Calculated properties

monoclinic HfO2 in P21/c, Sc on Hf's site next to Y on Hf's site, charge -1, spin 1/2, about C1 symmetry, nucleus: O with 2 Hf at 2.02 to 2.04 Å and 1 Y at 2.29 Å, 2.7 Å from the atom with the most spin by PBEsol on HSE06 geometries (remark: this charge is never the stable one) → ¹⁷O isotropic hyperfine coupling constant -6.41 MHz, ¹⁷O dipolar hyperfine coupling T (A∥ = a_iso + 2T) -13.7 MHz, ¹⁷O quadrupolar coupling constant C_Q 1.83 MHz, local spin population from Voronoi analysis 0.089 electrons
α-quartz SiO₂ in P3₂21, vacancy-H pair (Vac_Si–Hᵢ), net spin 0 μB at charge -1 and 1 μB at charge -2 by hybrid DFT (HSE06) (remark: one charge is never the lowest (negative U)) → mass-weighted displacement ΔQ between charge states -1 and -2 6.94 amu^½ Å, maximum atomic displacement between charge states -1 and -2 1.10 angstrom